{"compound": "BiInS3", "space_group": "P21/m", "method": "AMSET without the carriers' screening of phonons (r2SCAN's bands fitted to HSE06's, with spin-orbit coupling)", "relative contribution of polar optical phonons to hole scattering in the pure crystal at 600 K [%]": 95, "p-type power factor anisotropy at 600 K (AMSET, best-axis peak over worst-axis value at the same doping)": 2.5, "doping-optimised p-type AMSET power factor along the most favourable axis at 600 K [μW/(cm K²)]": 15.0, "AMSET-predicted p-type electrical conductivity at a carrier density of 10¹⁹ cm⁻³ and T = 600 K [S/cm]": 6, "hole mobility at p = 10¹⁹ cm⁻³ and 600 K (AMSET) [cm²/Vs]": 4}
{"compound": "CoPt3Bi8(10-4) surface", "space_group": "P2/m", "system": "spin-restricted", "method": "r2SCAN+rVV10", "specific surface energy [J m-2]": 0.9}
{"compound": "CdIn4P4S", "space_group": "R3m", "method": "HSE06", "theoretical energy gap [eV]": 1.3}
{"compound": "Os2Al3", "space_group": "I4/mmm", "method": "r2SCAN+rVV10", "volume [Å^3/atom]": 14}
{"compound": "MgZnSi2P4", "space_group": "I-4", "method": "HSE06", "theoretical energy gap [eV]": 2.0}
{"compound": "Rb2OsO5", "space_group": "I4mm", "method": "r2SCAN with the gap of HSE06, with independent particles", "optical constant k of the film at 193 nm": 1.11, "optical constant n of the film at a wavelength of 193 nm": 1.96, "thickness giving an optical density (OD) of 3 at a wavelength of 193 nm [nm]": 95}
{"compound": "Ta3Mo5", "space_group": "Immm", "method": "isotropic Eliashberg theory in r2SCAN", "isotropic Eliashberg Tc (r2SCAN) [K]": 0.0}
{"compound": "alpha-stannous selenide", "method": "rev-vdW-DF2", "mass per unit volume [g/cm^3]": 6.02, "energy relative to competing phases [meV/atom]": -93, "expt.": "density 6.179 g/cm³"}